Simulation summary

Au2Pb2BiSb [P-4m2] | HSE | calculated band gap: 0.00 eV
AgHgInSe3 [Cm] | HISS+SOC | calculated band gap: 0.62 eV